DFT results

[r2SCAN] (01-18) Al3Si2 surface (R-3m, No. 166): workfunction = 4.11 eV
[r2SCAN] (10-10) Ti5Sb3 surface (P6_3/mcm, No. 193): workfunction = 4.30 eV